Compound & System & Functional & Remark & ¹¹⁵In quadrupolar coupling constant C_Q [MHz] \\
\hline
a-InGaZnO$_{4}$ & In atom (bonded to 5 O and 1 H; to 5 O without the defect; 2.08 Å from the defect) at interstitial H (charge -1; as H on metal; nearest metals In at 2.1 Å, In at 2.1 Å, Zn at 2.7 Å, Ga at 2.7 Å and In at 2.7 Å) & HSE06 on r2SCAN geometries & such values missed their lab check, which had only other elements; a learned potential made the glass; usually not the lowest form at this charge; the sign means little, as η is near 1 & -196 \\